Simulation summary

Au3Cu2Zn3 (P-62m) | r²SCAN+SOC | density of states within about 0.4 eV of the Fermi energy: 0.288 states/eV per atom
InPdCa2 (P4/mmm), lead-on-indium substitution (Pb_In), 1/8 substitution | HSEsol | density of states within about 0.4 eV of the Fermi energy: 0.400 states/eV per atom
AuBa2 (I4/mcm), (100) slab, t_film = 15.7 Å | r²SCAN | average nearest-neighbour interatomic distance: 3.271 angstrom | distance between the top and bottom atomic planes of the slab: 15.28 angstrom | minimum atomic pair distance r_min: 3.197 angstrom
AgBaSi (Immm), (100) slab, t_film = 8.9 Å | r²SCAN | average nearest-neighbour interatomic distance: 2.756 angstrom | distance between the top and bottom atomic planes of the slab: 6.615 angstrom | minimum atomic pair distance r_min: 2.241 angstrom
pseudobrookite magnesium dititanate, gallium-on-magnesium substitution (Ga_Mg), 25% Ga doping | SOGGA11 (remark: doubtful) | total spin moment ms of the cell: 0.311 μ_B | largest on-site spin moment: 0.046 μ_B
RhNaRb2F6 (Fm-3m), (110) slab, t_film = 6.0 Å | GGA-PBEsol | E_surf: 0.44 J/m^2
ordered W0.5Mo2.5Ir2Pt (Pmm2), neutral vacancy on the molybdenum sublattice (V_Mo) (site 3 of 5), 48-atom supercell, elemental reference states | r²SCAN | energy of formation: 3.40 eV
ordered W0.5Mo0.5S2 (Cm), bismuth-on-molybdenum substitution (Bi_Mo) (site 1 of 2), 1/6 substitution | rVV10 (remark: doubtful) | total spin moment ms of the cell: 0.294 μ_B | largest on-site spin moment: 0.088 μ_B